Crystal  Space group  Theory  Result
Al4B2N2AsP3  P1  HSE06  theoretical density 3.185 g/cm^3; mean nearest-neighbour distance 1.852 Å; unit-cell parameter a 5.868 Å; length of lattice vector b 5.954 Å; c-axis length 5.959 Å; mean nearest-neighbor distance d_NN(P) 2.032 Å
CuAgHPS4  P1  r2SCAN  theoretical density 3.749 g/cm^3; mean nearest-neighbour distance 1.952 Å; unit-cell parameter a 5.435 Å; length of lattice vector b 5.538 Å; c-axis length 6.146 Å; mean bond length at the Ag site for 4-fold coordination 2.571 Å
barium strontium platinum telluride (Ba3SrPt4Te4)  C2/m  r2SCAN  theoretical density 8.673 g/cm^3; mean nearest-neighbour distance 2.951 Å; unit-cell parameter a 19.98 Å; length of lattice vector b 4.656 Å; c-axis length 8.053 Å; β (conventional cell) 113.8 deg
V4Co5RhPt2 intermetallic  Cm  r2SCAN  theoretical density 11.29 g/cm^3; mean nearest-neighbour distance 2.519 Å; unit-cell parameter a 7.339 Å; length of lattice vector b 7.138 Å; c-axis length 5.860 Å; β (conventional cell) 108.2 deg